Computed values

r2SCAN molecular dynamics run on surface obtained by adding 2.5 F atoms per nm² to bare Mo(100), recoil ejection of F from the surface, outermost F atom with 2 F-Mo bonds to the surface, 5.9 eV recoil along the outward surface normal, 0.79 nm² cell, 0 K, single trajectory (remark: the fragment may still share charge with the slab where its flight was stopped) finished: peak restoring force on F = 2.73 eV/Å, vertical distance risen by F at the point of strongest force = 0.54 Å, polar emission angle as the F comes clear of the surface = 4 degrees, surface-parallel component of the F kinetic energy at escape = 0.01 eV, lattice kinetic energy as the departing F atom clears the slab = 0.04 eV, largest displacement of any substrate atom when the fluorine atom breaks free of the surface = 0.07 Å
r2SCAN molecular dynamics run on surface obtained by adding 0.8 F atoms per nm² to bare Al(100), recoil ejection of F from the surface, outermost F atom with 2 F-Al bonds to the surface, 5.873 eV recoil along the outward surface normal, 1.27 nm² cell, 0 K, single trajectory (remark: the fragment may still share charge with the slab where its flight was stopped) finished: peak restoring force on F = 2.52 eV/Å, vertical distance risen by F at the point of strongest force = 0.63 Å, polar emission angle as the F comes clear of the surface = 0 degrees, surface-parallel component of the F kinetic energy at escape = 0.00 eV, lattice kinetic energy as the departing F atom clears the slab = 0.15 eV, largest displacement of any substrate atom when the fluorine atom breaks free of the surface = 0.45 Å